Computed values

## beta-GaAlO3(100) surface [No. 12], slab thickness = 11.8 Å
WC results
electron affinity χ: 4.2 eV

## HfSSe [No. 10], atomically thin sheet, 2 monolayers
DFT (PBEsol) results
electron affinity χ: 5.3 eV

## LiAgF2(100) surface [No. 31], slab thickness = 9.4 Å
SCAN results
electron affinity χ: 4.8 eV

## Si2GeSn(11-20) surface [No. 160], film thickness: 4.1 Å, termination: H
DFT (PBEsol) results
electron affinity χ: 3.1 eV

## stishovite (SiO2) [P42/mnm], (100) surface, 18.9 Å film
AM05 results
electron affinity χ: 3.9 eV
experimental value: SiO2 (amorphous): electron affinity 0.9 eV (300 K, approximate)

## Cd2P3I [C2/c], (001) surface, 7.4 Å film
DFT (PBEsol) results
electron affinity χ: 4.5 eV

## CdI2-type hafnium(IV) sulfide, atomically thin sheet, 3 monolayers
PBE+D3(BJ) results
electron affinity χ: 5.2 eV

## wurtzite zinc monosulfide(11-20) surface, slab thickness = 7.6 Å
DFT (PBEsol) results
electron affinity χ: 3.5 eV
experimental value: ZnS (cubic, F-43m): electron affinity 3.9 eV (298 K)

## Ga2AsSb(11-20) surface [No. 156], slab thickness = 10.6 Å
DFT (PBE) results
electron affinity χ: 4.1 eV

## chalcopyrite CuGaTe2 [I-42d], (110) surface, 8.6 Å film
HSE06 hybrid DFT results
electron affinity χ: 3.7 eV

## GaAl2As3 [I-4m2], (100) surface, 6.0 Å film
r2SCAN meta-GGA results
electron affinity χ: 5.0 eV

## rutile germanium(IV) oxide(001) surface [No. 136], slab thickness = 5.8 Å
DFT (PBEsol) results
electron affinity χ: 5.9 eV

## wurtzite GeC [P63mc], (10-10) surface, 14.0 Å film, hydrogen-capped
revTPSS results
electron affinity χ: 1.9 eV

## In6P3SbAs2(10-10) surface [No. 157], slab thickness = 6.4 Å
r2SCAN+rVV10 results
electron affinity χ: 4.2 eV

## KF [Fm-3m], (001) surface, 16.3 Å film
PBE+D3(BJ) results
electron affinity χ: 0.8 eV

## Ca2Cl3Br [P-6m2], (11-20) surface, 4.7 Å film
PBE+D3(BJ) results
electron affinity χ: 1.8 eV

## In2TeSe [No. 156], atomically thin sheet, 3 monolayers
r2SCAN+D3(BJ) results
remark: doubtful
electron affinity χ: 4.6 eV

## Cd4ZnS2Se3(100) surface [No. 44], slab thickness = 8.3 Å
PBE+D3(BJ) results
electron affinity χ: 4.2 eV

## InAlO3 [P63/mmc], (10-10) surface, 5.6 Å film
r2SCAN+rVV10 results
electron affinity χ: 4.1 eV

## PbSiC2(11-20) surface [No. 160], slab thickness = 10.2 Å
rSCAN results
electron affinity χ: 3.6 eV

## HfTiSe4(010) surface [No. 7], slab thickness = 12.9 Å
DFT (PBEsol) results
electron affinity χ: 5.2 eV

## disodium acetylide(110) surface [No. 142], slab thickness = 11.9 Å
LAK results
electron affinity χ: 1.7 eV

## Pd2TeSeS2, sheet
DFT (PBE) results
remark: doubtful
electron affinity χ: 4.1 eV

## beryllium telluride(110) surface [No. 216], slab thickness = 13.9 Å
r2SCAN+D4 results
electron affinity χ: 3.5 eV

## PbSnSTe(11-20) surface [No. 160], slab thickness = 4.4 Å
DFT (PBE) results
electron affinity χ: 3.4 eV

## Bi2SeTe2 [R3m], sheet, 1 layer
HSE06 hybrid DFT results
remark: doubtful
electron affinity χ: 4.7 eV

## Mo3S4Se2, sheet
DFT (PBE) results
remark: doubtful
electron affinity χ: 3.9 eV

## aluminium arsenide(110) surface, slab thickness = 10.1 Å
r2SCAN meta-GGA results
electron affinity χ: 4.5 eV
experimental value: AlAs (F-43m): electron affinity 3.5 eV (approximate value)

## boron nitride, substitutional Se impurity at the N site (Se_N) in a sheet, sublattice concentration 1/16
DFT-LDA results
remark: doubtful
electron affinity χ: 2.8 eV

## monoclinic zirconium(IV) oxide(001) surface [No. 14], slab thickness = 5.3 Å
DFT (PBE) results
electron affinity χ: 3.1 eV
experimental value: ZrO2 (phase not stated): electron affinity 2.4 eV

## Ga2TeSe [No. 160], atomically thin sheet, 1 ML
PBEsol+D3(BJ)+SOC results
remark: doubtful
electron affinity χ: 4.2 eV

## CdI2-type platinum(IV) selenide, atomically thin sheet, 1 ML
MS2 results
electron affinity χ: 4.3 eV